β-HfNBr (R-3m); r2SCAN+rVV10; ΔE$_{f}$ -2.0 eV per atom
cubic Li3Bi (Fm-3m); r2SCAN+rVV10; ΔE$_{f}$ -0.6 eV per atom; vs expt.: formation enthalpy = -232.3 kJ/mol
BaLaCuTe3 (Cmcm); r2SCAN+rVV10; ΔE$_{f}$ -1.5 eV per atom
LaAu$_{2}$In$_{3}$ (C2/m, monoclinic); DFT-r2SCAN; ΔE$_{f}$ -0.6 eV per atom
ordered GeTe$_{0.25}$Se$_{0.75}$ (P3m1, trigonal); r2SCAN+rVV10; ΔE$_{f}$ -0.2 eV per atom
Hf$_{2}$Ge (I4/mcm, tetragonal); DFT-r2SCAN; ΔE$_{f}$ -0.7 eV per atom
Ce$_{3}$Pd$_{6}$Sb$_{5}$ (Pmmn, orthorhombic); DFT-r2SCAN; ΔE$_{f}$ -0.9 eV per atom
Mg$_{3}$ZrCd$_{4}$ (P4/mmm, tetragonal); r2SCAN+rVV10; ΔE$_{f}$ -0.1 eV per atom
ordered PbCu$_{2}$Hg$_{0.6}$Zn$_{0.4}$S$_{4}$ (C2, monoclinic); DFT-r2SCAN; ΔE$_{f}$ -0.4 eV per atom
SmAg4Cd (F-43m); DFT-r2SCAN; ΔE$_{f}$ -0.2 eV per atom
Ba$_{11}$W$_{4}$O$_{23}$ (P1, triclinic); DFT-HSE06; ΔE$_{f}$ -2.7 eV per atom
Fe$_{2}$Co$_{3}$Ge (P$\bar{3}$m1, trigonal); DFT-r2SCAN; ΔE$_{f}$ -0.2 eV per atom